First-principles data

| formula | space group | case | theory | remark | result |
|---|---|---|---|---|---|
| extra Ga atom in organosilicate glass (SiCOH), CH<sub>2</sub> bridge fraction 25% | - | q = +1, E<sub>F</sub> = E<sub>g</sub>/2 above the VBM, average of the lowest-energy sites of all cells | PBEsol on r²SCAN geometries | not checked against measurements; the glass is a bond-switching model | solution energy (against bulk Ga) 1.60 eV; solution energy (against a free Ga atom) -1.46 eV |
| Ag_i in a-Si:H ([H] = 10 at.%) | - | q = -1, E<sub>F</sub> = E<sub>g</sub>/2 above the VBM, average of the lowest-energy sites of all cells | r²SCAN+rVV10 on r²SCAN geometries | not checked against measurements; a learned potential made the glass | solution energy (against bulk Ag) 0.29 eV; solution energy (against a free Ag atom) -2.88 eV |
| Al atom dissolved interstitially in amorphous Y<sub>2</sub>O<sub>3</sub> | - | q = +3, E<sub>F</sub> = E<sub>g</sub>/2 above the VBM, average of the lowest-energy sites of all cells | PBEsol on r²SCAN geometries | not checked against measurements; a learned potential made the glass; the glass settled further in some cells | solution energy (against bulk Al) -3.27 eV; solution energy (against a free Al atom) -7.07 eV |
| hexagonal AlTi<sub>2</sub>C | P6<sub>3</sub>/mmc, No. 194 | Si<sub>i</sub> | PBEsol on r²SCAN geometries | not checked against measurements | solution energy (against bulk Si) 0.00 eV |
| hexagonal Ti<sub>5</sub>Si<sub>3</sub> | P6<sub>3</sub>/mcm, No. 193 | Li<sub>Si</sub>, rich limits from the elemental reference phases or the onset of spontaneous vacancy formation, neglecting secondary compound phases | RPBE on r²SCAN geometries | not checked against measurements | solution energy (Ti-rich, Li from bulk Li) 1.32 eV; solution energy (Si-rich, Li from bulk Li) 3.32 eV |
| tetragonal Nb<sub>4</sub>N<sub>3</sub> | I4/mmm, No. 139 | Al<sub>Nb</sub>, most stable of the symmetry-inequivalent sites, chemical-potential limits from the pure elements or the onset of spontaneous vacancies, other compounds neglected | RPBE on r²SCAN geometries | not checked against measurements | solution energy (Nb-rich, Al from bulk Al) 0.76 eV; solution energy (N-rich, Al from bulk Al) -0.61 eV |
| tetragonal Al<sub>3</sub>Ti | I4/mmm, No. 139 | Na<sub>Al</sub>, lowest-energy inequivalent site | PBEsol on r²SCAN geometries | not checked against measurements | solution energy (against bulk Na and bulk Al) 2.63 eV |
| amorphous Si-O-C network in which 9% of the atoms are C and none are H (model stoichiometry Si<sub>42</sub>C<sub>10</sub>O<sub>64</sub>) | - | one CO2 molecule, at the minimum-energy site of one simulation cell, centre 2.9 Å from the closest atom of the guest-free glass, closest contact C···O = 2.88 Å | rev-vdW-DF2 on r²SCAN+rVV10 geometries | not checked against measurements; the glass is a bond-switching model; for the intact gas, which may also react with the glass | solution energy (from the free gas, negative if bound) -0.46 eV |
| cubic ScAl<sub>3</sub> | Pm-3m, No. 221 | bound Cl–vacancy pair, with the vacancy on the Sc site,, Cl uptake from HCl with H<sub>2</sub> evolution, at a site bordered by 12 Al, counting the cost of creating the vacancy by moving one Sc to its elemental phase | r²SCAN+rVV10 on rescaled r²SCAN geometries | not checked against measurements | solution energy (without zero-point energy) 4.11 eV; solution energy (with zero-point energy from r2SCAN) 4.09 eV |
| organosilicate glass (SiCOH) with CH2 as a quarter of its bridges (modelled as Si32C16O48H32) | - | one H2O molecule, at one cell's lowest site, centred 2.22 Å from the nearest atom of the undisturbed glass, closest contact H to O 1.92 Å | rev-vdW-DF2 on r²SCAN+rVV10 geometries | not checked against measurements; the glass is a bond-switching model | solution energy (from the free gas, negative if bound) -0.51 eV |
| P2O5-SiO2 glass with an atomic ratio Si:P of 8:1 (model composition Si<sub>32</sub>P<sub>4</sub>O<sub>74</sub>) | - | one CO2 molecule, at the minimum-energy site of one simulation cell, centre 2.78 Å from the closest atom of the guest-free glass, closest contact C···O = 2.82 Å | r²SCAN+rVV10 | not checked against measurements; the glass is a bond-switching model | solution energy (from the free gas, negative if bound) -0.49 eV; zero-point correction to the solution energy 0.02 eV |
| orthorhombic TiSi | Pnma, No. 62 | F<sub>i</sub>, lowest-energy site, F coordinated by 4 Ti and 4 Si, F from HF with H<sub>2</sub> as by-product | PBEsol on rescaled r²SCAN geometries | not checked against measurements | solution energy (without zero-point energy) 2.38 eV; solution energy (with zero-point energy from r2SCAN) 2.33 eV |
| trigonal Ta<sub>2</sub>N | P-31m, No. 162 | bound O–vacancy pair, with the vacancy on the N site,, lowest-energy N site, O coordinated by 6 Ta, vacancy formation energy included, O referenced to O<sub>2</sub> gas and N to the pure element | RPBE on rescaled r²SCAN geometries | not checked against measurements | solution energy (without zero-point energy) -0.25 eV; solution energy (with zero-point energy from r2SCAN) -0.21 eV |
| amorphous phase of Si<sub>3</sub>N<sub>4</sub> | - | one Kr atom, at the minimum-energy site of one simulation cell, centre 2.24 Å from the closest atom of the guest-free glass, closest contact Kr···N = 2.58 Å | r²SCAN on r²SCAN+rVV10 geometries | not checked against measurements; a learned potential made the glass | solution energy (from the free gas, negative if bound) 3.99 eV |
| amorphous ZrO2 | - | one Kr atom, at one cell's lowest site, centred 2.1 Å from the nearest atom of the undisturbed glass, closest contact Kr to O 2.70 Å | PBE0-D3(BJ) on r²SCAN+rVV10 geometries | not checked against measurements; a learned potential made the glass; bonds of the glass change | solution energy (from the free gas, negative if bound) 1.59 eV |
| extra Sb atom in organosilicate glass (SiCOH), CH<sub>2</sub> bridge fraction 25% | - | charge state 0, averaged over the lowest-energy site in each cell | DD-PBE0 on r²SCAN geometries | not checked against measurements; the glass is a bond-switching model | solution energy (against a free Sb atom) -0.25 eV |
| Mg atom dissolved interstitially in amorphous Si<sub>2</sub>N<sub>2</sub>O | - | charge state 0, averaged over the lowest-energy site in each cell | r²SCAN+rVV10 on r²SCAN geometries | not checked against measurements; a learned potential made the glass; the guest binds to a flaw of the glass in some cells; the glass settled further in some cells | solution energy (against bulk Mg) -1.11 eV; solution energy (against a free Mg atom) -2.93 eV |
| cubic Cu | Fm-3m, No. 225 | S<sub>i</sub>, minimum-energy position, CN = 6 (S–Cu), via dissociation of H<sub>2</sub>S into dissolved S and free H<sub>2</sub> | r²SCAN+rVV10 on rescaled r²SCAN geometries | not checked against measurements | solution energy (without zero-point energy) 2.91 eV; solution energy (with zero-point energy from r2SCAN) 2.83 eV |
| tetragonal Ti<sub>2</sub>N | P4<sub>2</sub>/mnm, No. 136 | Au<sub>i</sub> | PBEsol on r²SCAN geometries | not checked against measurements | solution energy (against bulk Au) 4.78 eV |
| tetragonal Ta<sub>4</sub>N<sub>5</sub> | I4/m, No. 87 | Si<sub>N</sub>, most stable of the symmetry-inequivalent sites, chemical-potential limits from the pure elements or the onset of spontaneous vacancies, other compounds neglected | RPBE on r²SCAN geometries | not checked against measurements | solution energy (Ta-rich, Si from bulk Si) 2.70 eV; solution energy (N-rich, Si from bulk Si) 4.11 eV |
| cubic AlRu | Pm-3m, No. 221 | Ta<sub>Ru</sub>, rich limits from the elemental reference phases or the onset of spontaneous vacancy formation, neglecting secondary compound phases | optB86b-vdW on r²SCAN geometries | not checked against measurements | solution energy (Ru-rich, Ta from bulk Ta) 0.63 eV; solution energy (Al-rich, Ta from bulk Ta) -0.63 eV |
| cubic CoSi<sub>2</sub> | Fm-3m, No. 225 | Mn<sub>Si</sub> | r2SCAN meta-GGA | not checked against measurements | solution energy (against bulk Mn and bulk Si) 0.80 eV |
| interstitial Ge impurity in carbon-doped silicon oxide (SiCOH) with 2 CH3 per 3 Si | - | q = +2, E<sub>F</sub> = E<sub>g</sub>/2 above the VBM, average of the lowest-energy sites of all cells | DD-PBE0 on r²SCAN geometries | not checked against measurements; the glass is a bond-switching model | solution energy (against a free Ge atom) 0.17 eV |
| an extra Ag atom in amorphous W4N | - | relaxed from the largest voids, mean over sites | RPBE on r²SCAN geometries | not checked against measurements; a learned potential made the glass; the glass settled further at some sites | solution energy (against bulk Ag) 1.83 eV |
| Si<sub>40</sub>C<sub>44</sub>H<sub>60</sub> model of a-SiC:H at 42 at% H | - | one N2 molecule, at the minimum-energy site of one simulation cell, centre 2.46 Å from the closest atom of the guest-free glass, closest contact N···H = 2.40 Å | rev-vdW-DF2 on r²SCAN+rVV10 geometries | not checked against measurements; the glass is a bond-switching model | solution energy (from the free gas, negative if bound) -0.15 eV |
| extra Sb atom in organosilicate glass (SiCOH) with one methyl group to each Si | - | q = +1, E<sub>F</sub> = E<sub>g</sub>/2 above the VBM, average of the lowest-energy sites of all cells | r2SCAN meta-GGA | not checked against measurements; the glass is a bond-switching model | solution energy (against bulk Sb) 3.06 eV; solution energy (against a free Sb atom) 0.52 eV |
| hydrogenated amorphous silicon carbonitride (SiCN:H) with 39% H (modelled as Si36N22C28H54) | - | one Ne atom, at one cell's lowest site, centred 2.41 Å from the nearest atom of the undisturbed glass, closest contact Ne to H 2.54 Å | rev-vdW-DF2 on r²SCAN+rVV10 geometries | not checked against measurements; the glass is a bond-switching model | solution energy (from the free gas, negative if bound) -0.08 eV |
| an extra K atom in hydrogenated amorphous silicon, with 10% H | - | charge +1, Fermi level at mid-gap, mean over cells' lowest sites | PBEsol on r²SCAN geometries | not checked against measurements; a learned potential made the glass; the glass settled further in some cells; this method may prefer other sites | solution energy (against bulk K) -1.26 eV; solution energy (against a free K atom) -2.19 eV |
| tetragonal Al<sub>2</sub>Cu | I4/mcm, No. 140 | Sn<sub>Al</sub> | PBEsol on r²SCAN geometries | not checked against measurements | solution energy (against bulk Sn and bulk Al) 0.54 eV |
| amorphous Al2O3 | - | one Ne atom, at one cell's lowest site, centred 2.49 Å from the nearest atom of the undisturbed glass, closest contact Ne to Al 2.62 Å | PBE0-D3(BJ) on r²SCAN+rVV10 geometries | not checked against measurements; a learned potential made the glass | solution energy (from the free gas, negative if bound) 0.21 eV |
| one additional Ga atom in normal-density a-SiO<sub>2</sub> (bond-switching model) | - | q = +2, E<sub>F</sub> = E<sub>g</sub>/2 above the VBM, average of the lowest-energy sites of all cells | r²SCAN+rVV10 on r²SCAN geometries | not checked against measurements; the glass is a bond-switching model | solution energy (against bulk Ga) 3.82 eV; solution energy (against a free Ga atom) 0.79 eV |
| cubic ZrC | Fm-3m, No. 225 | Cu<sub>C</sub>, rich limits from the elemental reference phases or the onset of spontaneous vacancy formation, neglecting secondary compound phases | r2SCAN meta-GGA | not checked against measurements | solution energy (Zr-rich, Cu from bulk Cu) 1.94 eV; solution energy (C-rich, Cu from bulk Cu) 3.08 eV |